Simulation summary

According to MACE-MPA-0 (machine-learned potential), CaMg2Ni3H9 (space group P-3m1, No. 164) has a transverse sound velocity v_t of the polycrystalline aggregate of 3.311 km/s and a Debye characteristic temperature from elastic data of 552.5 K.
At the GGA-PBE level, Cs4TlIn3I8 (space group P-3m1, No. 164) shows a transverse sound velocity v_t of the polycrystalline aggregate of 1.012 km/s and a Debye characteristic temperature from elastic data of 90.92 K.
At the DFT-LDA level, LaBi2Pb (space group P4/mmm, No. 123) shows a transverse sound velocity v_t of the polycrystalline aggregate of 1.209 km/s and a Debye characteristic temperature from elastic data of 131.6 K.
According to PET-OMAD-S (machine-learned potential), MgZnCd8Se10 (space group Pm) has a transverse sound velocity v_t of the polycrystalline aggregate of 1.675 km/s and a Debye characteristic temperature from elastic data of 186.4 K.
At the SevenNet-0 (machine-learned potential) level, LuScTaNbO8 (space group P2, No. 3) shows a transverse sound velocity v_t of the polycrystalline aggregate of 2.833 km/s and a Debye characteristic temperature from elastic data of 409.1 K.
According to MACE-MPA-0+D3(BJ) (machine-learned potential), Ti4Ni4Si3Ge (space group P-43m) has a transverse sound velocity v_t of the polycrystalline aggregate of 3.616 km/s and a Debye characteristic temperature from elastic data of 497.8 K.
According to PET-OMAD-S (machine-learned potential), ordered Ta0.5Nb0.5V2N3 (space group Amm2, No. 38) has a transverse sound velocity v_t of the polycrystalline aggregate of 4.681 km/s and a Debye characteristic temperature from elastic data of 742.0 K.
According to PET-OMAD-S (machine-learned potential), HfSnGe2Si2N8 (space group P1, No. 1) has a transverse sound velocity v_t of the polycrystalline aggregate of 3.594 km/s and a Debye characteristic temperature from elastic data of 525.8 K.
According to GGA-PBEsol, ordered Al0.25In0.75P (space group P-43m, No. 215) has a transverse sound velocity v_t of the polycrystalline aggregate of 2.864 km/s and a Debye characteristic temperature from elastic data of 329.9 K.
According to SevenNet-l3i5 (machine-learned potential), luzonite-type In0.25Ga0.75N has a transverse sound velocity v_t of the polycrystalline aggregate of 3.523 km/s and a Debye characteristic temperature from elastic data of 500.9 K.
At the GGA-PBEsol level, ordered Na0.5Li0.5Cl (space group P4/mmm, No. 123) shows a transverse sound velocity v_t of the polycrystalline aggregate of 2.909 km/s and a Debye characteristic temperature from elastic data of 357.3 K.
At the PET-MAD-S 1.6 (machine-learned potential) level, ordered CaTe0.75Se0.25 (space group Pm-3m, No. 221) shows a transverse sound velocity v_t of the polycrystalline aggregate of 2.603 km/s and a Debye characteristic temperature from elastic data of 273.0 K.
At the MACE-MPA-0 (machine-learned potential) level, ZrGeSi2N4O2 (space group P1) shows a transverse sound velocity v_t of the polycrystalline aggregate of 3.505 km/s and a Debye characteristic temperature from elastic data of 483.2 K.
At the EAM (force field) level, Pt2CoNi5 (space group Immm, No. 71) shows a transverse sound velocity v_t of the polycrystalline aggregate of 2.247 km/s and a Debye characteristic temperature from elastic data of 332.9 K.
According to GGA-PBE, ordered Na0.5Li0.5CuO2 (space group P-1, No. 2) has a transverse sound velocity v_t of the polycrystalline aggregate of 2.872 km/s and a Debye characteristic temperature from elastic data of 427.9 K.
At the PET-OMat-S (machine-learned potential) level, Mg3Zn2CdTe6 (space group Cm, No. 8) shows a transverse sound velocity v_t of the polycrystalline aggregate of 1.805 km/s and a Debye characteristic temperature from elastic data of 187.4 K.